Crystal	Space group	Method	Remark	E_form [eV atom⁻¹]
Ga3IrMg3Ge2	No. 189	PBEsol	-	-0.33
Ba2SrAl2As4	C2/m	PET-OMat-S (machine-learned potential)	-	-0.93
Sn2HfS2Te3Se	No. 1	r²SCAN+D3(BJ)	doubtful: it relaxed to a cell whose proportions differ from the given one's by over 8%	-0.61
SnSeTe	No. 62	vdW-DF3-opt2	doubtful: it includes the strain energy of another functional's geometry	-0.21
YBiO3	No. 33	MACE-MPA-0 (machine-learned potential)	-	-2.52
NbGaF6	Fm-3m	PBEsol	-	-2.76
GaPd8Ge2	No. 71	PET-OMAD-S (machine-learned potential)	-	-0.51
Au2Rb2SeTe	No. 38	PBEsol	-	-0.63
Zn4Se3Te	No. 121	SevenNet-l3i5 (machine-learned potential)	-	-0.65
In7Pd2Sc	No. 139	HSE06	doubtful: it includes the strain energy of another functional's geometry	-0.49
V2NiCuO7	No. 9	AM05	doubtful: it includes the strain energy of another functional's geometry	-1.74
NiInO3	No. 161	HSE06	doubtful: it includes the strain energy of another functional's geometry	-1.27